Simulation summary

At the PBEsol on r2SCAN geometries level, La on Hf's site (2.4 Å into the orthorhombic Hf0.5Zr0.5O2 from the electrode's outer plane that the polarization points towards; nearest its centre are La at 0.0 Å, O at 2.4 Å and O at 2.4 Å) in a stack of orthorhombic Hf₀.₅Zr₀.₅O₂ sandwiched between W(001) electrodes (remark: atoms' shifts narrowly missed their lab check; one small model of the interface) shows an initial-state W 4f binding-energy shift caused by the defect (one atom 3.7 Å from the defect's centre) of -0.11 eV and an initial-state Hf 4f binding-energy shift caused by the defect (one atom 3.8 Å from the defect's centre) of 0.12 eV.